First-principles data

[RPBE against the same structure relaxed again] AlAsO₄ (I4₁md), compare: structure: energy in RPBE above the lower structure in its try's report = 153 meV per atom
[r2SCAN+rVV10] LaO₃Sr₂ (P3̄m1): least plasma energy over polarisations = 1.06 eV, ratio of the second-greatest to the greatest of the three principal plasma energies = 1, share of sunlight that a flat surface absorbs = 57 %, transmittance of daylight through a film 10 nm thick = 89 %, plasmonic quality −ε1/ε2 at 633 nm = 0.84, reflectance at 633 nm = 45 %
[DFT (r2SCAN)] AlBO₃ (Cc): energy of formation = -2.83 eV per atom
[DFT (r2SCAN)] Au₂Cu₃K (P6/mmm): density = 9.60 g/cm³, energy above competing phases = 130 meV/atom, cohesive energy = 3.27 eV/atom, states at Fermi level = 0.24 per eV per atom
[Meep, on r2SCAN with the gap of HSE06] ordered Zr₀.₅Ti₀.₅O₂ (P2/c): efficiency of a flat lens's zone at 365 nm = 82 %
[r2SCANh] ordered Mg₀.₅Cd₀.₅S (R3m): theoretical least direct gap = 3.02 eV, density = 3.48 g/cm³, energy above competing phases = 21 meV/atom
[DFT (r2SCAN)] C₄NbTi₂W (I4̄m2): density = 8.38 g/cm³, energy above competing phases = 49 meV/atom, cohesive energy = 7.46 eV/atom, states at Fermi level = 0.29 per eV per atom
[r2SCAN+rVV10] LiGaGe2Si5As2 (P3m1): energy of formation = -0.09 eV per atom